crystal & symmetry & theory & result \\
\hline
Na₂PuTe₃ & C2/m & r2SCAN+rVV10 & per-atom electron population of the occupied Pu(6d) states 2.4; per-atom electron population of the occupied Pu(5f) states 5.2; centroid of the occupied Pu 5f PDOS (E_VBM = 0) -1.25 eV; per-atom electron population of the occupied Te(5s) states 1.7; centroid of the occupied Te 5s PDOS (E_VBM = 0) -9.85 eV; per-atom electron population of the occupied Te(5p) states 4.6 \\
Cs₂TeCl₄F₂ & I4/mmm & r2SCAN+rVV10 & per-atom electron population of the occupied Cl(3p) states 5.5; centroid of the occupied Cl 3p PDOS (E_VBM = 0) -2.34 eV; per-atom electron population of the occupied F(2p) states 5.6; centroid of the occupied F 2p PDOS (E_VBM = 0) -3.87 eV \\
GdPS & Pnma & DFT-r2SCAN & per-atom electron population of the occupied Gd(5d) states 1.9; per-atom electron population of the occupied Gd(4f) states 7.1; centroid of the occupied Gd 4f PDOS (E_VBM = 0) -4.79 eV; per-atom electron population of the occupied P(3p) states 3.5; per-atom electron population of the occupied S(3p) states 4.6; centroid of the occupied S 3p PDOS (E_VBM = 0) -2.76 eV \\
Tl4YCl7 & C2/m & r2SCAN+rVV10 & per-atom electron population of the occupied Tl(6s) states 1.9; centroid of the occupied Tl 6s PDOS (E_VBM = 0) -3.21 eV; per-atom electron population of the occupied Tl(6p) states 0.8; per-atom electron population of the occupied Y(4d) states 1.6; per-atom electron population of the occupied Cl(3p) states 5.4; centroid of the occupied Cl 3p PDOS (E_VBM = 0) -2.06 eV \\